Relaxed structures from a DFT study of these cases:
- Rh in place of one Al atom in the top plane of the Al/Rh-terminated RhAl(110) surface
- Rh in place of one Al atom 2.2 Å below the Al/Rh-terminated RhAl(110) surface
- Rh in place of one Al atom 4.3 Å below the Al/Rh-terminated RhAl(110) surface

They can include metastable forms, forms that only their symmetry keeps from distorting, and reference structures, such as a clean host or a free molecule. Many lattices were held, and may come from another functional. Learned potentials proposed many of the starting structures, and made any amorphous part.

A slab (35 Al and 37 Rh atoms), relaxed in rev-vdW-DF2 with the first 24 atoms held:
72
Lattice="8.9631 0 0 -2.9877 8.4505 0 0 0 24.1" pbc="T T F"
Rh 4.482 0 5.5
Al 1.992 0.704 5.5
Rh -0.498 1.408 5.5
Al 5.975 2.113 5.5
Rh 3.486 2.817 5.5
Al 0.996 3.521 5.5
Rh -1.494 4.225 5.5
Al 4.979 4.929 5.5
Rh 2.49 5.634 5.5
Al 0 6.338 5.5
Rh -2.49 7.042 5.5
Al 3.984 7.746 5.5
Al 0 0 7.613
Rh 6.473 0.704 7.613
Al 3.984 1.408 7.613
Rh 1.494 2.113 7.613
Al -0.996 2.817 7.613
Rh 5.477 3.521 7.613
Al 2.988 4.225 7.613
Rh 0.498 4.929 7.613
Al -1.992 5.634 7.613
Rh 4.482 6.338 7.613
Al 1.992 7.042 7.613
Rh -0.498 7.746 7.613
Al 1.992 0.704 9.712
Rh -0.498 1.408 9.714
Al 5.975 2.113 9.712
Rh 3.486 2.818 9.718
Al 0.996 3.523 9.713
Rh 7.469 4.225 9.715
Al 4.979 4.931 9.714
Rh 2.49 5.634 9.722
Al 0 6.337 9.714
Rh -2.489 7.043 9.715
Al 3.983 7.745 9.713
Rh 1.493 8.449 9.718
Al 8.962 0 11.838
Rh 6.475 0.704 11.81
Al 3.984 1.409 11.832
Rh 1.492 2.113 11.81
Al -0.995 2.817 11.838
Rh 5.484 3.525 11.815
Rh 0.496 4.93 11.817
Al -1.992 5.634 11.837
Rh 4.483 6.338 11.817
Rh -0.504 7.743 11.815
Al 2.986 4.231 11.853
Al 1.993 7.037 11.853
Rh 4.478 0.014 13.894
Rh -0.498 1.409 13.883
Rh 3.489 2.803 13.894
Rh -1.474 4.239 13.898
Rh 2.49 5.634 13.919
Rh 6.454 7.029 13.898
Al 1.999 0.704 13.965
Al 5.969 2.113 13.965
Al 1.003 3.524 13.973
Al 4.975 4.926 13.974
Al 0.005 6.342 13.975
Al 3.976 7.744 13.973
Rh 6.549 0.75 15.955
Rh 1.418 2.068 15.955
Rh 5.575 3.542 15.957
Rh 0.544 4.951 15.977
Rh 4.436 6.317 15.977
Rh -0.595 7.726 15.957
Al -0.961 2.853 16.132
Al 3.042 4.069 16.146
Al 1.938 7.199 16.146
Al 5.94 8.415 16.132
Rh 3.984 1.409 16.166
Al -1.991 5.634 16.151

A slab (35 Al and 37 Rh atoms), relaxed in rev-vdW-DF2 with the first 24 atoms held:
72
Lattice="8.9631 0 0 -2.9877 8.4505 0 0 0 24.1" pbc="T T F"
Rh 4.482 0 5.5
Al 1.992 0.704 5.5
Rh -0.498 1.408 5.5
Al 5.975 2.113 5.5
Rh 3.486 2.817 5.5
Al 0.996 3.521 5.5
Rh -1.494 4.225 5.5
Al 4.979 4.929 5.5
Rh 2.49 5.634 5.5
Al 0 6.338 5.5
Rh -2.49 7.042 5.5
Al 3.984 7.746 5.5
Al 0 0 7.613
Rh 6.473 0.704 7.613
Al 3.984 1.408 7.613
Rh 1.494 2.113 7.613
Al -0.996 2.817 7.613
Rh 5.477 3.521 7.613
Al 2.988 4.225 7.613
Rh 0.498 4.929 7.613
Al -1.992 5.634 7.613
Rh 4.482 6.338 7.613
Al 1.992 7.042 7.613
Rh -0.498 7.746 7.613
Rh 4.487 -0.001 9.717
Al 1.991 0.706 9.708
Rh 8.463 1.408 9.716
Al 5.975 2.113 9.711
Rh 3.488 2.818 9.716
Al 0.997 3.519 9.708
Rh 7.464 4.226 9.717
Al 4.982 4.933 9.717
Rh 2.494 5.637 9.715
Al 0 6.338 9.715
Rh 6.469 7.038 9.715
Al 3.981 7.743 9.717
Al 8.96 0.003 11.835
Rh 6.474 0.704 11.814
Al 3.984 1.414 11.837
Rh 1.494 2.113 11.817
Al 7.968 2.812 11.837
Rh 5.477 3.522 11.814
Al 2.991 4.223 11.835
Rh 0.509 4.905 11.793
Rh 4.482 6.338 11.817
Rh -0.508 7.771 11.792
Al -1.956 5.647 11.884
Al 1.956 7.029 11.884
Rh 4.493 0.047 13.91
Rh 8.465 1.405 13.905
Rh 3.486 2.821 13.905
Rh 7.458 4.179 13.91
Rh 2.529 5.604 13.912
Rh 6.435 7.073 13.912
Al 2.005 0.674 13.968
Al 5.976 2.113 13.978
Al 0.984 3.552 13.968
Al 4.996 4.923 13.972
Rh 0 6.338 14.009
Al 3.968 7.753 13.972
Rh 6.469 0.703 15.978
Rh 1.494 2.113 15.97
Rh 5.483 3.524 15.978
Rh 0.525 4.852 16.047
Rh 4.482 6.338 15.97
Rh -0.524 7.825 16.047
Al -1.945 5.653 16.074
Al 1.946 7.024 16.075
Al 8.947 0.018 16.182
Al 3.988 1.437 16.181
Al 7.964 2.79 16.182
Al 3.005 4.208 16.182

A slab (35 Al and 37 Rh atoms), relaxed in rev-vdW-DF2 with the first 24 atoms held:
72
Lattice="8.9631 0 0 -2.9877 8.4505 0 0 0 24.1" pbc="T T F"
Rh 4.482 0 5.5
Al 1.992 0.704 5.5
Rh -0.498 1.408 5.5
Al 5.975 2.113 5.5
Rh 3.486 2.817 5.5
Al 0.996 3.521 5.5
Rh -1.494 4.225 5.5
Al 4.979 4.929 5.5
Rh 2.49 5.634 5.5
Al 0 6.338 5.5
Rh -2.49 7.042 5.5
Al 3.984 7.746 5.5
Al 0 0 7.613
Rh 6.473 0.704 7.613
Al 3.984 1.408 7.613
Rh 1.494 2.113 7.613
Al -0.996 2.817 7.613
Rh 5.477 3.521 7.613
Al 2.988 4.225 7.613
Rh 0.498 4.929 7.613
Al -1.992 5.634 7.613
Rh 4.482 6.338 7.613
Al 1.992 7.042 7.613
Rh -0.498 7.746 7.613
Rh 4.482 0 9.728
Al 1.99 0.699 9.717
Rh 8.462 1.409 9.712
Al 5.98 2.111 9.716
Rh 3.495 2.788 9.685
Rh -1.494 4.225 9.708
Rh 2.48 5.662 9.685
Al -0.004 6.339 9.716
Rh -2.486 7.041 9.712
Al 3.986 7.751 9.717
Al 1.029 3.535 9.76
Al 4.946 4.916 9.76
Rh 6.467 0.703 11.83
Al 3.965 1.457 11.85
Rh 1.461 2.066 11.832
Rh 5.529 3.502 11.831
Rh 0.446 4.948 11.831
Al 6.964 5.64 11.85
Rh 4.514 6.385 11.831
Al 2.01 6.994 11.85
Rh -0.492 7.748 11.83
Al 0 0 11.85
Al -0.989 2.811 11.85
Rh 2.988 4.225 11.86
Rh 4.482 0 13.904
Rh 8.46 1.409 13.926
Al 1.032 3.536 13.948
Rh -1.494 4.225 13.928
Al 4.944 4.915 13.948
Rh -2.484 7.041 13.926
Al 1.989 0.697 13.984
Al 5.98 2.11 13.986
Rh 3.499 2.778 13.976
Rh 2.476 5.673 13.976
Al -0.005 6.341 13.986
Al 3.986 7.753 13.984
Rh 6.475 0.705 15.984
Rh 1.48 2.112 15.981
Rh 5.486 3.528 15.985
Rh 0.49 4.923 15.985
Rh 4.496 6.339 15.981
Rh -0.499 7.746 15.984
Al 0.001 0 16.165
Al 3.989 1.389 16.168
Al -0.994 2.82 16.158
Al 2.988 4.225 16.162
Al 6.97 5.631 16.158
Al 1.988 7.061 16.168
